HSE06 predicts that the indium-vacancy pair (In$_{\mathrm{Ga}}$–V$_{\mathrm{O}}$) in β-Ga$_2$O$_3$ (charge +1, spin 1/2, on the Ga site with 4 O at a mean 1.84 Å and the O site with 3 Ga at a mean 1.91 Å, about Cs symmetry, nucleus: O with 4 Ga at 1.92 to 2.08 Å, 3.99 Å from the atom with the most spin) (remark: this charge is never the stable one) has an isotropic ¹⁷O hyperfine constant A$_{iso}$ of -21.9 MHz, a ¹⁷O anisotropic HFCC A$_{aniso}$ (A∥ = A$_{iso}$ + 2A_aniso) of -3.20 MHz, an integrated spin magnetization in the atom's Voronoi volume of 0.023 electrons, a PAW-sphere s spin population of the atom of 0.003 electrons and a p-projected spin magnetization within the atom's PAW sphere of 0.014 electrons.
DD-PBE0 on HSE06 geometries gives the carbon-germanium pair (C$_{\mathrm{O}}$–Ge$_{\mathrm{Zr}}$) in m-ZrO$_2$ (charge +1, spin 1/2, on the O site with 4 Zr at a mean 2.21 Å, about C1 symmetry, nucleus: O with 3 Zr at 2.09 to 2.18 Å, 2.73 Å from the atom with the most spin) (remark: this charge is never the stable one) an isotropic ¹⁷O hyperfine constant A$_{iso}$ of -10.6 MHz, a ¹⁷O anisotropic HFCC A$_{aniso}$ (A∥ = A$_{iso}$ + 2A_aniso) of -3.11 MHz, an e²qQ/h for ¹⁷O of -1.13 MHz and an integrated spin magnetization in the atom's Voronoi volume of 0.021 electrons.
r²SCAN on HSE06 geometries gives the lanthanum-oxygen pair (La$_{\mathrm{Al}}$–O$_{\mathrm{i}}$) in sapphire (Al$_2$O$_3$) (charge +1, spin 1/2, about C1 symmetry, nucleus: O with 4 Al at 1.86 to 2.02 Å, 2.34 Å from the atom with the most spin) (remark: in a test radical the isotropic part was over 25% off the all-electron value) an isotropic ¹⁷O hyperfine constant A$_{iso}$ of -25.0 MHz and a ¹⁷O anisotropic HFCC A$_{aniso}$ (A∥ = A$_{iso}$ + 2A_aniso) of -18.5 MHz.
PBEsol on HSE06 geometries gives Sn on Hf's site next to Y on Hf's site in monoclinic HfO2 (P21/c) (charge +1, spin 1, about C1 symmetry, nucleus: O with 3 Hf at 2.03 to 2.16 Å, 2.76 Å from the atom with the most spin) an isotropic ¹⁷O hyperfine constant A$_{iso}$ of -2.35 MHz, a ¹⁷O anisotropic HFCC A$_{aniso}$ (A∥ = A$_{iso}$ + 2A_aniso) of -6.14 MHz, an e²qQ/h for ¹⁷O of -1.24 MHz and an integrated spin magnetization in the atom's Voronoi volume of 0.078 electrons.